Pb3Sn2Se2Te3 (C2/m) was studied in PET-OMat-S (machine-learned potential) (remark: without LO-TO splitting), where its ω_max(Γ) equals 117 cm-1. Sn3Si3P8 (Pm, No. 6) was studied in PET-OMAD-S (machine-learned potential) (remark: without LO-TO splitting), where its ω_max(Γ) equals 523 cm-1. CaYAu2Sn2 (P-3m1, No. 164) was studied in DFT-PBEsol (remark: without LO-TO splitting), where its ω_max(Γ) equals 201 cm-1. Ta3MgN (Cmcm, No. 63) was studied in DFT-PBEsol (remark: without LO-TO splitting), where its ω_max(Γ) equals 704 cm-1. Within DFT-PBEsol, Sb4N6O (Pnnm, No. 58) (remark: without LO-TO splitting) is found to have an ω_max(Γ) of 906 cm-1. Within DFT-PBEsol, Ru6Sn5P (Immm, No. 71) (remark: without LO-TO splitting) is found to have an ω_max(Γ) of 229 cm-1. Pt4Cd3Al (I4/mmm, No. 139) was studied in MACE-MPA-0 (machine-learned potential) (remark: without LO-TO splitting), where its ω_max(Γ) equals 237 cm-1. Within PET-OMAD-S (machine-learned potential), Ta6V2Au (Immm, No. 71) (remark: without LO-TO splitting) is found to have an ω_max(Γ) of 233 cm-1. Sr2TeSe2 (I4/mmm, No. 139) was studied in SG4 (remark: without LO-TO splitting), where its ω_max(Γ) equals 172 cm-1. CsMg4SbAs2 (P4/mmm, No. 123) was studied in DFT (LDA) (remark: without LO-TO splitting), where its ω_max(Γ) equals 298 cm-1. Within SevenNet-l3i5 (machine-learned potential), BaNiPb3 (I4mm) (remark: without LO-TO splitting) is found to have an ω_max(Γ) of 170 cm-1. FeCoPd6 (P4/mmm, No. 123) was studied in EAM (force field) (remark: without LO-TO splitting), where its ω_max(Γ) equals 230 cm-1.